{"formula": "diamond cubic Si (001)", "sg": "Fd-3m, #227", "case": "6.8 Å film, hydrogen-capped", "xc": "DFT-PBE", "electron affinity [eV]": 3.61}
{"formula": "ScAlO3", "sg": "R3c", "case": "(11-20) surface, 5.1 Å film", "xc": "DFT-PBEsol", "electron affinity [eV]": 2.90}
{"formula": "AlN", "sg": "F-43m", "case": "(110) surface, 4.7 Å film", "experiment": "AlN (P63mc): electron affinity = 1.9 eV", "xc": "DFT-PBE", "electron affinity [eV]": 3.56}
{"formula": "CdMgSSe", "sg": "R3m", "case": "(11-20) surface, 8.3 Å film", "xc": "HSE06@PBE", "electron affinity [eV]": 3.65}
{"formula": "MgSiN2 (11-20)", "sg": "P3m1, #156", "case": "7.7 Å film", "xc": "DFT-PBEsol", "electron affinity [eV]": 3.11}
{"formula": "BiSbSeTe2", "sg": "R3m", "case": "sheet, 3 layers", "xc": "DFT (LDA)", "remark": "doubtful", "electron affinity [eV]": 4.57}
{"formula": "HfZrTiSe6", "sg": "R3, #146", "case": "2D sheet, 1 layer", "xc": "PBE+D3(BJ)", "electron affinity [eV]": 5.23}
{"formula": "Sr2PH (11-20)", "sg": "P3m1, #156", "case": "8.8 Å film", "xc": "DFT-PBEsol", "electron affinity [eV]": 1.96}
{"formula": "SrMgSe2 (110)", "sg": "P4/mmm, #123", "case": "8.9 Å film", "xc": "DFT-PBEsol", "electron affinity [eV]": 3.60}
{"formula": "PbAl2HfO6 (11-20)", "sg": "P-3m1, #164", "case": "3.5 Å film", "xc": "DFT-PBE", "electron affinity [eV]": 2.59}
{"formula": "WSSe", "sg": "Cm", "case": "sheet, 1 layer", "xc": "HSE06@PBE", "electron affinity [eV]": 3.31}
{"formula": "Sn2PbSeTe2", "sg": "P3m1", "case": "(11-20) surface, 8.8 Å film", "xc": "DFT-PBE", "electron affinity [eV]": 3.68}
{"formula": "Pb2TiSnO6 (010)", "sg": "Amm2, #38", "case": "8.0 Å film", "xc": "DFT-PBE", "electron affinity [eV]": 3.13}
{"formula": "LiBiCl2Br2", "sg": "Cmmm", "case": "sheet, 1 layer", "xc": "PBEsol+D3(BJ)", "electron affinity [eV]": 3.74}
{"formula": "SnSb2Te4", "sg": "R-3m, #166", "case": "2D sheet, 1 layer", "xc": "HSEsol", "electron affinity [eV]": 4.35}
{"formula": "InAl2P2As (100)", "sg": "Imm2, #44", "case": "4.0 Å film", "xc": "PBE0@PBE", "electron affinity [eV]": 3.06}
{"formula": "rutile MgF2 (001)", "case": "6.2 Å film", "xc": "HSE06@PBE", "electron affinity [eV]": 1.82}
{"formula": "ordered In0.6Al0.2Ga0.2As (010)", "sg": "Cm, #8", "case": "6.3 Å film", "xc": "PBE0@PBE", "electron affinity [eV]": 4.21}
{"formula": "SnS", "sg": "Pnma", "case": "(010) surface, 6.0 Å film", "experiment": "SnS (Pnma): electron affinity = 3.65 eV (single crystal, 300 K, XPS and IPES)", "xc": "DFT (LDA)", "electron affinity [eV]": 4.45}
{"formula": "GaGeTe", "case": "neutral V_Te in a sheet, 24-atom cell", "xc": "DFT-PBEsol", "remark": "doubtful", "electron affinity [eV]": 4.59}
{"formula": "In2GaNAs2 (100)", "sg": "Imm2, #44", "case": "3.9 Å film", "xc": "DFT-r2SCAN", "electron affinity [eV]": 3.75}
{"formula": "Bi5SbTe9", "sg": "Cm, #8", "case": "2D sheet, 1 layer", "xc": "DFT (LDA)", "electron affinity [eV]": 4.56}
{"formula": "TaPO5", "sg": "P4/nmm", "case": "(100) surface, 9.7 Å film", "xc": "vdW-DF-cx", "electron affinity [eV]": 5.00}
{"formula": "galena (PbS)", "sg": "Fm-3m, #225", "case": "(001) slab, 14.8 Å film", "experiment": "PbS (Fm-3m): electron affinity = 4.6 eV (300 K)", "xc": "DFT-PBE", "electron affinity [eV]": 3.43}
{"formula": "InAlN2", "sg": "I-42d", "case": "(110) surface, 6.7 Å film", "xc": "DFT-PBE", "electron affinity [eV]": 4.30}
{"formula": "MgScGaO4 (11-20)", "sg": "R3m, #160", "case": "4.9 Å film", "xc": "RPBE", "electron affinity [eV]": 2.04}
{"formula": "Li2O (111)", "sg": "Fm-3m, #225", "case": "5.3 Å film", "xc": "DFT-r2SCAN", "electron affinity [eV]": 0.75}
{"formula": "CdS", "case": "slab cut parallel to the (110) plane, about 10 Å thick, with O for the outermost S", "xc": "DFT-PBEsol", "electron affinity [eV]": 4.72}
{"formula": "Zn3STe2 (010)", "sg": "Cm, #8", "case": "6.3 Å film", "xc": "DFT-PBE", "electron affinity [eV]": 3.65}
{"formula": "CdPbSSe (11-20)", "sg": "R3m, #160", "case": "8.2 Å film", "xc": "vdW-DF-C09", "electron affinity [eV]": 3.65}
{"formula": "As2S3", "sg": "P21/c", "case": "sheet, 2 layers", "xc": "PBE+D3", "electron affinity [eV]": 3.73}
{"formula": "BN", "sg": "P-6m2, #187", "case": "2D sheet, 3 layers", "experiment": "BN (cubic, F-43m): electron affinity = -0.3 eV", "xc": "MS2", "electron affinity [eV]": 1.03}